r2SCAN+U and HSE06 predicts that MgMn₂Si₄O₁₂ (C2) (remark: signs depend on the cell's orientation) has a piezoelectric coefficient e14 of -0.05 C/m², a piezoelectric coefficient e16 of 0.17 C/m², a piezoelectric coefficient e21 of 0.32 C/m², a piezoelectric coefficient e22 of 0.40 C/m², a piezoelectric coefficient e23 of 0.04 C/m² and a piezoelectric coefficient e25 of -0.12 C/m².
r²SCAN predicts that As₂Te₂O₉ (Cc) (remark: signs depend on the cell's orientation) has a piezoelectric coefficient e11 of 0.25 C/m², a piezoelectric coefficient e12 of 0.26 C/m², a piezoelectric coefficient e13 of 0.13 C/m², a piezoelectric coefficient e15 of 0.03 C/m², a piezoelectric coefficient e24 of -0.19 C/m² and a piezoelectric coefficient e26 of -0.13 C/m².
r²SCAN predicts that CsIn₃ (I4̄m2) (remark: signs depend on the cell's orientation) has a piezoelectric coefficient e15 of 0.18 C/m² and a piezoelectric coefficient e31 of -0.10 C/m².
r²SCAN gives Cs₂Mo₃O₉(TeO₃) (P6₃) (remark: signs depend on the cell's orientation) a piezoelectric coefficient e14 of 0.02 C/m², a piezoelectric coefficient e15 of 0.61 C/m², a piezoelectric coefficient e31 of -0.07 C/m² and a piezoelectric coefficient e33 of 0.83 C/m².
r²SCAN predicts that Ba₃ZnTiWO₉ (P6₃mc) (remark: signs depend on the cell's orientation) has a piezoelectric coefficient e15 of -0.28 C/m², a piezoelectric coefficient e31 of -0.28 C/m² and a piezoelectric coefficient e33 of 0.02 C/m².
r²SCAN predicts that MgHgZn2S4 (I-42m) (remark: signs depend on the cell's orientation) has a piezoelectric coefficient e14 of 0.34 C/m² and a piezoelectric coefficient e36 of 0.21 C/m².
r2SCAN+U and HSE06 predicts that K₃CrO₄ (Fmm2) (remark: signs depend on the cell's orientation) has a piezoelectric coefficient e15 of 0.18 C/m², a piezoelectric coefficient e24 of 0.23 C/m², a piezoelectric coefficient e31 of 0.49 C/m², a piezoelectric coefficient e32 of 0.23 C/m² and a piezoelectric coefficient e33 of 0.39 C/m².
r2SCAN+rVV10 and HSE06 predicts that C₁₆H₈O₁₀V₂ (I4₁22) (remark: signs depend on the cell's orientation) has a piezoelectric coefficient e14 of -0.04 C/m².
r2SCAN+rVV10 and r2SCAN predicts that MgHgSe₂ (I4̄2d) (remark: signs depend on the cell's orientation) has a piezoelectric coefficient e14 of 0.28 C/m² and a piezoelectric coefficient e36 of 0.29 C/m².
r2SCAN+U and HSE06 predicts that CaCo₃(CO₃)₄ (P1) (remark: signs depend on the cell's orientation) has a piezoelectric coefficient e21 of -0.22 C/m², a piezoelectric coefficient e22 of 0.27 C/m², a piezoelectric coefficient e23 of -0.02 C/m², a piezoelectric coefficient e24 of -0.24 C/m², a piezoelectric coefficient e25 of 0.17 C/m² and a piezoelectric coefficient e26 of 0.11 C/m².
r2SCAN+rVV10 and HSE06 gives Fe₂SeS (P4mm) (remark: signs depend on the cell's orientation) a piezoelectric coefficient e15 of -0.03 C/m², a piezoelectric coefficient e31 of -0.10 C/m² and a piezoelectric coefficient e33 of -0.01 C/m².
r²SCAN gives wurtzite BP (remark: signs depend on the cell's orientation) a piezoelectric coefficient e15 of 0.10 C/m², a piezoelectric coefficient e31 of 0.14 C/m² and a piezoelectric coefficient e33 of -0.33 C/m².